Q: What does r2SCAN give for the (10-10) surface of W2Re6B (space group P-3m1)?
A: The surface formation energy is 2.73 J m-2.

Task: estimate the r2SCAN result for the (01-12) surface of hR24-WB3 (space group R-3m).
Answer: work function φ 5.40 eV

Q: What does PBEsol give for Ta4NbRe3 (space group P4/mmm)?
A: The G is 133 GPa and the tensile modulus is 343 GPa.

Q: What does Boltzmann equation in r²SCAN, with Ge's mass set to 28.1 give for chalcopyrite-type ZnGeP2 (temperature: 300, mass of: Ge, mass: 28.1)?
A: The average lattice thermal conductivity at 300 K (BTE, r2SCAN) with the atomic mass of one element changed is 28.82 W/m·K, the phonon thermal conductivity κph in the highest-κ direction at 300 K, from the Boltzmann equation with r2SCAN and a modified mass for one element is 29.73 W/m·K, the smallest principal component of the lattice thermal conductivity tensor at 300 K from the Boltzmann transport equation with r²SCAN and a modified mass for one element is 28.36 W/m·K, the κ_lat anisotropy ratio (max/min) at 300 K from the r2SCAN phonon BTE with mass substitution on a single element is 1.05, the mean phonon thermal conductivity of the isotopically pure crystal at 300 K from the Boltzmann transport equation in r2SCAN, with the mass of one element altered is 29.74 W/m·K and the r²SCAN BTE mode-averaged phonon linewidth normalized by frequency at 300 K with mass substitution on one element is 0.74 %.